Crystal & Functional & Remark & Gibbs energy of reaction at 100 °C and 1 bar [kJ/mol] & Gibbs energy of reaction at 200 °C and 1 bar [kJ/mol] & Gibbs energy of reaction at 300 °C and 1 bar [kJ/mol] & Gibbs energy of reaction at 400 °C and 1 bar [kJ/mol] \\
\hline
gas-phase protolysis Pt(MeCp)(CH3)3 + H2O2 → Pt(MeCp)(CH3)2(OOH) + CH4 & ωB97M-V//ωB97X-D3(BJ) & this method missed its lab check on transition metals' reaction enthalpies & 7.2 & 9.8 & 12.4 & 15.0 \\